Q: What does hybrid DFT (HSE06) give for the (100) surface of CdZn2O3 [I-4m2] (6.6 Å film)?
A: The electron affinity is 4.26 eV.